compound	case	functional	remark	result
reduced-density amorphous InGaZnO4 (ρ = 5.24 g cm⁻³)	O vacancy holding one H (charge 0; with one electron trapped on metals)	LAK on r2SCAN geometries	not checked against measurements; a learned potential made the glass; such forms are almost never the stable ones; some sites may ionize in a larger cell; some sites aren't minima in HSE06	total In, Ga and H hyperfine broadening of the ESR signal (1σ), average of 14 sites 330.8 mT; lowest root-mean-square width of the overall ESR hyperfine envelope from In, Ga and H nuclei among 14 sites 47.9 mT; maximum standard deviation of the full EPR spectrum due to In, Ga and H hyperfine coupling among 14 sites 720.1 mT; 1σ spread over 14 sites in the rms width of the full EPR spectrum due to In, Ga and H hyperfine splittings 247.7 mT
amorphous Ga-Zn-O with Ga:Zn = 1:5	O vacancy holding one H (charge 0; as H on metal; the missing O was bonded to 1 Ga and 2 Zn; nearest metals Ga at 1.6 Å, Zn at 2.1 Å, Zn at 2.9 Å, Zn at 3.1 Å and Zn at 3.5 Å)	HSE06 on r2SCAN geometries	not checked against measurements; a learned potential made the glass; this form is never the stable one in HSE06	rms width of the whole ESR spectrum from In, Ga and H hyperfine coupling 0.8 mT; standard deviation σ of the entire In, Ga and H hyperfine pattern in ESR after removing the nucleus with the largest contribution 0.6 mT; participation ratio P of the spin distribution (~150-atom cell, whole cell = 1) 0.044
amorphous Ga-Zn oxide (Ga:Zn = 1:1)	interstitial H (charge 0; as H on metal; nearest metals Zn at 1.8 Å, Zn at 1.9 Å, Ga at 2.5 Å, Ga at 3.2 Å and Zn at 3.5 Å)	HSE06 on r2SCAN geometries	not checked against measurements; a learned potential made the glass; the structure isn't a minimum in HSE06; this form is never the stable one in HSE06	rms width of the whole ESR spectrum from In, Ga and H hyperfine coupling 16.5 mT; standard deviation σ of the entire In, Ga and H hyperfine pattern in ESR after removing the nucleus with the largest contribution 1.7 mT; participation ratio P of the spin distribution (~160-atom cell, whole cell = 1) 0.034
amorphous In-Ga-Zn-O (In:Ga:Zn = 1:3:6)	interstitial H (charge 0; as H on metal; nearest metals Zn at 1.8 Å, Ga at 2.8 Å, Zn at 2.9 Å, Zn at 3.0 Å and Zn at 3.2 Å)	HSE06 on r2SCAN geometries	not checked against measurements; a learned potential made the glass; the structure isn't a minimum in HSE06; this form is never the stable one in HSE06	rms width of the whole ESR spectrum from In, Ga and H hyperfine coupling 21.5 mT; standard deviation σ of the entire In, Ga and H hyperfine pattern in ESR after removing the nucleus with the largest contribution 1.0 mT; participation ratio P of the spin distribution (~150-atom cell, whole cell = 1) 0.024